Computed values

orthorhombic CoCrTi [Imma] by r2SCAN -> shortest Cr–Cr bond length 2.30 angstrom, shortest Cr–Co bond length 2.40 angstrom, shortest Ti–Co bond length 2.74 angstrom
triclinic C30H20Co2N6O8 [P-1] by r2SCAN+rVV10 -> shortest C–H bond length 1.08 angstrom, shortest C–O bond length 1.25 angstrom, shortest C–N bond length 1.33 angstrom, shortest Co–O bond length 2.03 angstrom
tetragonal InAu6 [P4/mmm] by r2SCAN -> shortest Au–Au bond length 2.81 angstrom, shortest Au–In bond length 2.86 angstrom
Ba2Tb2Co4O11 [P2] by r2SCAN+U -> shortest Co–O bond length 1.83 angstrom, shortest Tb–O bond length 2.44 angstrom, shortest Ba–O bond length 2.72 angstrom
cubic Np3Cs7O6Cl12 [I-43d] by r2SCAN+U -> shortest Np–O bond length 1.77 angstrom, shortest Np–Cl bond length 2.70 angstrom, shortest Cs–O bond length 3.19 angstrom, shortest Cs–Cl bond length 3.54 angstrom
orthorhombic PtCoY2 [Amm2] by r2SCAN -> shortest Co–Pt bond length 2.60 angstrom, shortest Y–Pt bond length 2.92 angstrom, shortest Y–Co bond length 2.94 angstrom
orthorhombic In5NbSc6 [Cmmm] by r2SCAN -> shortest Sc–In bond length 2.91 angstrom, shortest Sc–Nb bond length 2.98 angstrom
orthorhombic Ga3Pt2Ba [Cmcm] by r2SCAN -> shortest Pt–Ga bond length 2.54 angstrom, shortest Ga–Ga bond length 2.60 angstrom, shortest Ba–Ga bond length 3.43 angstrom
tetragonal AuHfLi [P4/nmm] by r2SCAN -> shortest Li–Li bond length 2.73 angstrom, shortest Li–Au bond length 2.78 angstrom, shortest Hf–Au bond length 2.87 angstrom
monoclinic PdKCl3 [C2/m] by r2SCAN+rVV10 -> shortest Pd–Cl bond length 2.29 angstrom, shortest K–Cl bond length 3.07 angstrom
MgBi [C2/m] by r2SCAN+rVV10 -> shortest Mg–Bi bond length 3.00 angstrom
monoclinic PtZnBi2O6 [P21/c] by r2SCAN -> shortest Pt–O bond length 2.02 angstrom, shortest Zn–O bond length 2.08 angstrom, shortest Bi–O bond length 2.32 angstrom
monoclinic CuGeS3 [P21/m] by r2SCAN+rVV10 -> shortest Ge–S bond length 2.22 angstrom, shortest Cu–S bond length 2.28 angstrom
orthorhombic InAuAg2Sr [Imm2] by r2SCAN -> shortest Ag–Au bond length 2.72 angstrom, shortest Ag–Ag bond length 2.81 angstrom, shortest Ag–In bond length 2.83 angstrom, shortest Sr–Au bond length 3.31 angstrom
Y2MgNi9 [R3m] by r2SCAN -> shortest Ni–Ni bond length 2.39 angstrom, shortest Mg–Ni bond length 2.78 angstrom, shortest Y–Ni bond length 2.82 angstrom
triclinic V5MgO12 [P1] by r2SCAN+U -> shortest V–O bond length 1.63 angstrom, shortest Mg–O bond length 2.01 angstrom
triclinic HgTlNa2F8 [P-1] by r2SCAN -> shortest Hg–F bond length 2.08 angstrom, shortest Tl–F bond length 2.12 angstrom, shortest Na–F bond length 2.31 angstrom
tetragonal FeCuGdBaO5 [P4mm] by r2SCAN+U -> shortest Fe–O bond length 1.85 angstrom, shortest Cu–O bond length 1.95 angstrom, shortest Gd–O bond length 2.40 angstrom, shortest Ba–O bond length 2.77 angstrom
cubic RhEuRa2O6 [Fm-3m] by r2SCAN -> shortest Rh–O bond length 1.97 angstrom, shortest Eu–O bond length 2.28 angstrom, shortest Ra–O bond length 3.01 angstrom
rhombohedral In2MgS4 [R-3m] by r2SCAN+rVV10 -> shortest In–S bond length 2.38 angstrom, shortest Mg–S bond length 2.59 angstrom
monoclinic NbSc2C2 [C2/c] by r2SCAN -> shortest Nb–C bond length 2.08 angstrom, shortest Sc–C bond length 2.32 angstrom
orthorhombic V5Ti5Si6 [Amm2] by r2SCAN -> shortest V–V bond length 2.45 angstrom, shortest V–Si bond length 2.50 angstrom, shortest Ti–Si bond length 2.53 angstrom
tetragonal Pt2Ni [I4/mmm] by r2SCAN -> shortest Ni–Pt bond length 2.60 angstrom
K2BaFeO4 [I-4] by r2SCAN+U -> shortest Fe–O bond length 1.80 angstrom, shortest Ba–O bond length 2.56 angstrom, shortest K–O bond length 2.61 angstrom
tetragonal Sn3InCu4Ca2 [P-4m2] by r2SCAN -> shortest Cu–Sn bond length 2.53 angstrom, shortest Cu–In bond length 2.66 angstrom, shortest Ca–Sn bond length 3.32 angstrom
triclinic C22H20N2O3 [P1] by r2SCAN+rVV10 -> shortest C–H bond length 1.08 angstrom, shortest O–N bond length 1.22 angstrom, shortest C–C bond length 1.38 angstrom, shortest C–N bond length 1.40 angstrom
orthorhombic Al4Pd2Sc [Pnma] by r2SCAN -> shortest Pd–Al bond length 2.49 angstrom, shortest Sc–Al bond length 2.93 angstrom
monoclinic PuCs2Br4Cl2 [C2/m] by r2SCAN+U -> shortest Pu–Cl bond length 2.60 angstrom, shortest Pu–Br bond length 2.77 angstrom, shortest Cs–Br bond length 3.80 angstrom
Eu5Pb3 [I4/mcm] by r2SCAN -> shortest Eu–Eu bond length 3.23 angstrom, shortest Pb–Pb bond length 3.23 angstrom, shortest Eu–Pb bond length 3.32 angstrom
Nb12PtSn3 [Pmmm] by r2SCAN -> shortest Nb–Nb bond length 2.47 angstrom, shortest Nb–Pt bond length 2.90 angstrom, shortest Nb–Sn bond length 2.91 angstrom
orthorhombic Ag2SrGeS4 [Pmn21] by r2SCAN+rVV10 -> shortest Ge–S bond length 2.20 angstrom, shortest Ag–S bond length 2.51 angstrom, shortest Sr–S bond length 2.93 angstrom
tetragonal Ga2PdRuLi4 [P-4m2] by r2SCAN -> shortest Li–Ga bond length 2.53 angstrom, shortest Ru–Ga bond length 2.53 angstrom, shortest Li–Li bond length 2.58 angstrom, shortest Li–Pd bond length 2.58 angstrom